bare rutile TiO2(110), ligand transfer O* + PCl3 → O-PCl2* + Cl*, which hands Cl to a top Ti atom (originally bonded to 5 O), 1.15 nm² cell by RPBE//r²SCAN+rVV10 (remark: not checked against measurements; a higher saddle may lie on the way; a lower path may exist; a spin crossing wasn't calculated; its electronic state is in doubt; other bonds change too; sensitive to the slab's thickness; the saddle covers only a later part of the step; the surface has already gained unpaired spins) => activation energy from the adsorbed state 0.02 eV, overall activation barrier (maximum energy increase from any state to a subsequent one) 1.30 eV
wurtzite aluminum nitride (P6₃mc, no. 186), point defect W_Al, charge +1, spin 1, about C3v symmetry, nucleus: N with 3 Al at 1.90 to 1.92 Å and 1 W at 1.97 Å, 1.97 Å from the atom with the most spin, mean of 3 alike by PBEsol on HSE06 geometries => isotropic ¹⁴N hfcc -1.52 MHz, nitrogen-14 anisotropic hyperfine parameter (A∥ − a)/2 1.51 MHz, ¹⁴N quadrupole coupling constant e²qQ/h -0.44 MHz, spin density integrated over the atom's Voronoi cell 0.095 electrons